DFT results

harmonic transition-state theory on optB88-vdW//rev-vdW-DF2 gives AlH(CH₃)₂I* + Cu* → Al(CH₃)₂I* + CuH* on θ-CuAl₂(101) with mixed Al/Cu termination (remark: the same calculation in rev-vdW-DF2 missed its lab check on barriers; a bond is so stretched that an adsorbate may be little more than its pieces; further bonds break past the saddle) a log10 of the forward rate constant in site⁻¹ s⁻¹ at 200 °C and unit coverages of 8.8, a log10 of the forward rate constant in site⁻¹ s⁻¹ at 300 °C and unit coverages of 9.6 and a log10 of the forward rate constant in site⁻¹ s⁻¹ at 400 °C and unit coverages of 10.2. harmonic transition-state theory on r²SCAN+rVV10//rev-vdW-DF2 gives the reaction SiBr2Cl* → SiBrCl* + Br* on Si-terminated HfSi(210) (axes b < c < a) (remark: the same calculation in rev-vdW-DF2 missed its lab check on barriers) a log10 of the rate constant of the forward reaction in s⁻¹ at 200 °C of 11.7, a log10 of the rate constant of the forward reaction in s⁻¹ at 300 °C of 11.8, a log10 of the rate constant of the forward reaction in s⁻¹ at 400 °C of 12.0 and a lg(k_rev/s⁻¹) at 300 °C, site-normalised, unit coverages of 9.0. harmonic transition-state theory on r²SCAN+rVV10//rev-vdW-DF2 predicts that SiH(CH₃)₃(a) → SiH(CH₃)₂(a) + CH₃(a) on iodine-precovered molybdenum (110) at 5.3 I nm⁻² (1.12 nm² surface supercell) (remark: the same calculation in rev-vdW-DF2 missed its lab check on clean surfaces' barriers; the barrier may be too high, as the path starts above the reactants' lowest state; the layer rearranges into a higher form than its reference, and a lower one may exist; only an estimate, as no saddle converged; may be too fast, as any rise to the separated fragments isn't counted) has a log10 of the rate constant of the forward reaction in s⁻¹ at 200 °C of -0.6, a log10 of the rate constant of the forward reaction in s⁻¹ at 300 °C of 1.1, a log10 of the rate constant of the forward reaction in s⁻¹ at 400 °C of 2.4 and a log10 of the reactive uptake coefficient at 300 °C, excluding site blocking by the layer of -11.8. harmonic transition-state theory on RPBE//rev-vdW-DF2 gives the elementary step CH₃CH(CH₃)OH* → CH₃C(CH₃)OH* + H* on the Ir(111) surface precovered by 2.5 Me-amd nm⁻² (1.61 nm² cell, Me-amd: N,N'-dimethylacetamidinate) (remark: may be too fast, as any rise to the separated fragments isn't counted; the reactant is unbound in this method, so this means little) a log10 of the rate constant of the forward reaction in s⁻¹ at 200 °C of -3.5, a log10 of the rate constant of the forward reaction in s⁻¹ at 300 °C of -0.8 and a log10 of the rate constant of the forward reaction in s⁻¹ at 400 °C of 1.2. harmonic transition-state theory on r²SCAN+rVV10//rev-vdW-DF2 gives Rh(CH₂CHCH₂)₂* → Rh(CH₂CHCH₂)(CH₂CHCH)* + H* on Rh(100) (remark: the same calculation in rev-vdW-DF2 missed its lab check on barriers) a log10 of the rate constant of the forward reaction in s⁻¹ at 200 °C of 9.5, a log10 of the rate constant of the forward reaction in s⁻¹ at 300 °C of 10.2, a log10 of the rate constant of the forward reaction in s⁻¹ at 400 °C of 10.6 and a lg(k_rev/s⁻¹) at 300 °C, site-normalised, unit coverages of 7.0. harmonic transition-state theory on rev-vdW-DF2 predicts that decomposition of surface-bound Ni(CH₃N(CH₂)CH₂CH(CH₃)O) to adsorbed Ni and adsorbed CH₃N(CH₂)CH₂CH(CH₃)O on nickel (111) (remark: this method missed its lab check on barriers; DFT didn't follow the whole path) has a log10 of the rate constant of the forward reaction in s⁻¹ at 200 °C of 4.7, a log10 of the rate constant of the forward reaction in s⁻¹ at 300 °C of 6.0, a log10 of the rate constant of the forward reaction in s⁻¹ at 400 °C of 6.8 and a lg(k_rev/s⁻¹) at 300 °C, site-normalised, unit coverages of 9.0. harmonic transition-state theory on rev-vdW-DF2 gives scission of surface-bound CCHCHC into surface-bound CHCHC and a carbon adatom on the Al termination of Ni₂Al₃(101̄1) (remark: this method missed its lab check on barriers) a log10 of the rate constant of the forward reaction in s⁻¹ at 200 °C of -2.2, a log10 of the rate constant of the forward reaction in s⁻¹ at 300 °C of 0.4, a log10 of the rate constant of the forward reaction in s⁻¹ at 400 °C of 2.3 and a lg(k_rev/s⁻¹) at 300 °C, site-normalised, unit coverages of -3.1. harmonic transition-state theory on optB88-vdW//rev-vdW-DF2 predicts that SiClCH₃(ads) → SiCH₃(ads) + Cl(ads) on Si-terminated Mo₅Si₃(110) (remark: the same calculation in rev-vdW-DF2 missed its lab check on barriers) has a log10 of the rate constant of the forward reaction in s⁻¹ at 200 °C of 4.8, a log10 of the rate constant of the forward reaction in s⁻¹ at 300 °C of 6.2, a log10 of the rate constant of the forward reaction in s⁻¹ at 400 °C of 7.2 and a lg(k_rev/s⁻¹) at 300 °C, site-normalised, unit coverages of 3.3. harmonic transition-state theory on rev-vdW-DF2 gives Hf(NH₂)I₄(ads) → HfI₄(ads) + NH₂(ads) on mixed-terminated (Hf/N) HfN(100) (remark: this method missed its lab check on barriers) a log10 of the rate constant of the forward reaction in s⁻¹ at 200 °C of 1.9, a log10 of the rate constant of the forward reaction in s⁻¹ at 300 °C of 3.7, a log10 of the rate constant of the forward reaction in s⁻¹ at 400 °C of 5.1 and a lg(k_rev/s⁻¹) at 300 °C, site-normalised, unit coverages of 3.4. harmonic transition-state theory on rev-vdW-DF2 predicts that the reaction Si3H8* → SiH3SiH2* + SiH3* on Ni/Si-terminated NiSi(111) precovered with 1.7 CH2CHCH2 per nm² (1.16 nm² cell) (remark: this method missed its lab check on clean surfaces' barriers; getting through the layer probably has a higher barrier; the saddle is mainly another motion than the bond's breaking) has a log10 of the rate constant of the forward reaction in s⁻¹ at 200 °C of 9.6, a log10 of the rate constant of the forward reaction in s⁻¹ at 300 °C of 9.7, a log10 of the rate constant of the forward reaction in s⁻¹ at 400 °C of 9.8, a lg(k_rev/s⁻¹) at 300 °C, site-normalised, unit coverages of -1.6 and a log10 of the reactive uptake coefficient at 300 °C, excluding site blocking by the layer of -1.6. harmonic transition-state theory on optB88-vdW//rev-vdW-DF2 gives CH₃CH₂CH₂CH(a) → CH₃CH₂CH₂C(a) + H(a) on CoSi₂(110)-Co/Si (remark: the same calculation in rev-vdW-DF2 missed its lab check on barriers) a log10 of the rate constant of the forward reaction in s⁻¹ at 200 °C of -0.2, a log10 of the rate constant of the forward reaction in s⁻¹ at 300 °C of 2.2, a log10 of the rate constant of the forward reaction in s⁻¹ at 400 °C of 3.9 and a lg(k_rev/s⁻¹) at 300 °C, site-normalised, unit coverages of 5.4. harmonic transition-state theory on rev-vdW-DF2 gives the reaction CoCp(CO)2* → CoCp(CO)* + CO* on Co/Si-terminated CoSi(100) precovered with 5.1 CH3 per nm² (1.56 nm² surface supercell) (remark: this method missed its lab check on clean surfaces' barriers; may be too fast, as any rise to the separated fragments isn't counted) a log10 of the rate constant of the forward reaction in s⁻¹ at 200 °C of 3.2, a log10 of the rate constant of the forward reaction in s⁻¹ at 300 °C of 5.0, a log10 of the rate constant of the forward reaction in s⁻¹ at 400 °C of 6.2 and a log10 of the reactive uptake coefficient at 300 °C, excluding site blocking by the layer of -0.1. harmonic transition-state theory on RPBE//rev-vdW-DF2 predicts that cyclo[C(O)CCH₂CH₂CHCCH₂CH₂]* → cyclo[C(O)CCHCH₂CHCCH₂CH₂]* + H* on Pt(111) has a log10 of the rate constant of the forward reaction in s⁻¹ at 200 °C of 8.0, a log10 of the rate constant of the forward reaction in s⁻¹ at 300 °C of 8.9, a log10 of the rate constant of the forward reaction in s⁻¹ at 400 °C of 9.5 and a lg(k_rev/s⁻¹) at 300 °C, site-normalised, unit coverages of 4.5. harmonic transition-state theory on RPBE//rev-vdW-DF2 gives the reaction Al(CH3)(Cp)* → Al(Cp)* + CH3* on Al/Ir-terminated IrAl(110) (remark: an adsorbate's ring lies on the surface, and has nearly left its metal) a log10 of the rate constant of the forward reaction in s⁻¹ at 200 °C of -4.6, a log10 of the rate constant of the forward reaction in s⁻¹ at 300 °C of -1.6 and a log10 of the rate constant of the forward reaction in s⁻¹ at 400 °C of 0.6. harmonic transition-state theory on r²SCAN+rVV10//rev-vdW-DF2 gives (CH₃)₂NNH₂* → CH₃N(CH₂)NH₂* + H* on Ru(0001) with 2.9 trimethylenemethane units per nm² preadsorbed (1.02 nm² cell, tmm: trimethylenemethane) (remark: the same calculation in rev-vdW-DF2 missed its lab check on clean surfaces' barriers; the barrier may be too high, as the path starts above the reactants' lowest state; may be too fast, as any rise to the separated fragments isn't counted) a log10 of the rate constant of the forward reaction in s⁻¹ at 200 °C of 2.7, a log10 of the rate constant of the forward reaction in s⁻¹ at 300 °C of 4.4, a log10 of the rate constant of the forward reaction in s⁻¹ at 400 °C of 5.6 and a log10 of the reactive uptake coefficient at 300 °C, excluding site blocking by the layer of -6.6. harmonic transition-state theory on RPBE//rev-vdW-DF2 gives the reaction ZrF4* + Al* → ZrF3* + AlF* on Al-terminated D023-ZrAl3(110) (remark: the saddle is only one stage's, and another may be higher; DFT didn't follow the whole path) a log10 of the forward rate constant in site⁻¹ s⁻¹ at 200 °C and unit coverages of -0.4, a log10 of the forward rate constant in site⁻¹ s⁻¹ at 300 °C and unit coverages of 1.9, a log10 of the forward rate constant in site⁻¹ s⁻¹ at 400 °C and unit coverages of 3.6 and a lg(k_rev/s⁻¹) at 300 °C, site-normalised, unit coverages of 6.6. harmonic transition-state theory on rev-vdW-DF2 predicts that the elementary step Ni(CH₃N(CH₃)CH₂C(CH₃)O)_ad → Ni_ad + CH₃N(CH₃)CH₂C(CH₃)O_ad on aluminum-terminated NiAl(100) (remark: this method missed its lab check on barriers; an earlier saddle may be higher) has a log10 of the rate constant of the forward reaction in s⁻¹ at 200 °C of 7.1, a log10 of the rate constant of the forward reaction in s⁻¹ at 300 °C of 8.0, a log10 of the rate constant of the forward reaction in s⁻¹ at 400 °C of 8.6 and a lg(k_rev/s⁻¹) at 300 °C, site-normalised, unit coverages of 5.1. harmonic transition-state theory on RPBE//rev-vdW-DF2 predicts that the reaction Si2H6* → SiH3SiH2* + H* on Si-terminated MnP-type RhSi(011) (axes b < a < c) precovered with 4.4 PF3 per nm² (1.58 nm² cell) (remark: an adsorbed state may be short-lived; the reactant is unbound in this method, so this means little) has a log10 of the rate constant of the forward reaction in s⁻¹ at 200 °C of 2.7, a log10 of the rate constant of the forward reaction in s⁻¹ at 300 °C of 4.1 and a log10 of the rate constant of the forward reaction in s⁻¹ at 400 °C of 5.1. harmonic transition-state theory on optB88-vdW//rev-vdW-DF2 gives CH₂CO(ads) → CH₂(ads) + CO(ads) on mixed-terminated (Al/Ru) RuAl(110) (remark: the same calculation in rev-vdW-DF2 missed its lab check on barriers; the saddle is mainly another motion than the bond's breaking) a log10 of the rate constant of the forward reaction in s⁻¹ at 200 °C of 6.5, a log10 of the rate constant of the forward reaction in s⁻¹ at 300 °C of 7.7, a log10 of the rate constant of the forward reaction in s⁻¹ at 400 °C of 8.5, a lg(k_rev/s⁻¹) at 300 °C, site-normalised, unit coverages of 0.5 and a log10 of the reaction probability per gas-surface collision at 300 °C of 0.0. harmonic transition-state theory on rev-vdW-DF2 gives the reaction SiHCl3* → SiCl3* + H* on Cu(111) (remark: this method missed its lab check on barriers) a log10 of the rate constant of the forward reaction in s⁻¹ at 200 °C of 10.0, a log10 of the rate constant of the forward reaction in s⁻¹ at 300 °C of 10.4, a log10 of the rate constant of the forward reaction in s⁻¹ at 400 °C of 10.7, a lg(k_rev/s⁻¹) at 300 °C, site-normalised, unit coverages of 5.5 and a log10 of the reaction probability per gas-surface collision at 300 °C of -2.6. harmonic transition-state theory on RPBE//rev-vdW-DF2 predicts that the reaction MoBr4* + SiH3* → MoBr3* + SiH3Br* on Si-terminated hexagonal MoSi2(10-11) (remark: the surface itself rearranges; the path's real top is probably higher; only an estimate, as no saddle converged; further bonds break past the saddle) has a log10 of the forward rate constant in site⁻¹ s⁻¹ at 200 °C and unit coverages of 8.0, a log10 of the forward rate constant in site⁻¹ s⁻¹ at 300 °C and unit coverages of 8.8, a log10 of the forward rate constant in site⁻¹ s⁻¹ at 400 °C and unit coverages of 9.4 and a lg(k_rev/s⁻¹) at 300 °C, site-normalised, unit coverages of 8.9. harmonic transition-state theory on RPBE//rev-vdW-DF2 predicts that the reaction SiH3CH3* → CH3* + SiH3* on Si-terminated IrSi(011) (axes b < a < c) precovered with 5.1 F per nm² (1.57 nm² surface supercell) (remark: it may split as it lands; the barrier may be too high, as the path starts above the reactants' lowest state; the surface itself rearranges; the layer rearranges into a higher form than its reference, and a lower one may exist) has a log10 of the rate constant of the forward reaction in s⁻¹ at 200 °C of -22.6, a log10 of the rate constant of the forward reaction in s⁻¹ at 300 °C of -16.5 and a log10 of the rate constant of the forward reaction in s⁻¹ at 400 °C of -12.2. harmonic transition-state theory on r²SCAN+rVV10//rev-vdW-DF2 gives the reaction SiH3N(CH3)2* → N(CH3)2* + SiH3* on Si-terminated TaSi2(10-12) precovered with 3.9 N(CH3)2 per nm² (1.53 nm² surface supercell) (remark: the same calculation in rev-vdW-DF2 missed its lab check on clean surfaces' barriers; an adsorbed state may be short-lived; it may split as it lands; the barrier may be far too high, as the path may not begin at the reactant's lowest pose; the layer rearranges into a higher form than its reference, and a lower one may exist; a lower path, on which other bonds change too, may exist; may be too fast, as any rise to the separated fragments isn't counted) a log10 of the rate constant of the forward reaction in s⁻¹ at 200 °C of -1.8, a log10 of the rate constant of the forward reaction in s⁻¹ at 300 °C of 0.2 and a log10 of the rate constant of the forward reaction in s⁻¹ at 400 °C of 1.6. harmonic transition-state theory on RPBE//rev-vdW-DF2 predicts that the reaction TaH(NH3)Cp2* → TaHCp2* + NH3* on N-terminated ε-TaN(10-11) (remark: an adsorbate's ring lies on the surface, and has nearly left its metal; the barrier may be far too high, as the path may not begin at the reactant's lowest pose) has a log10 of the rate constant of the forward reaction in s⁻¹ at 200 °C of 7.7, a log10 of the rate constant of the forward reaction in s⁻¹ at 300 °C of 8.7, a log10 of the rate constant of the forward reaction in s⁻¹ at 400 °C of 9.4 and a lg(k_rev/s⁻¹) at 300 °C, site-normalised, unit coverages of -5.3.